Simulation summary

* unsupported 5-cation-layer (111) slab cleaved from ferroelectric o-ZrO2 (Pca21), polar axis: c, adsorbed H2O: 5 per face, cell area: 46 Å²: one-shot HSE06 on r2SCAN+rVV10 orbitals and geometries (remark: this method missed its lab check; some molecules are loosely bound and turn easily; sensitive to the arrangement of H; the k-mesh can miss a band edge) ionization energy (IE) from the bulk VBM at the face with positive polarization charge 6.17 eV, bulk-referenced ionization potential of the negatively polarized surface 8.24 eV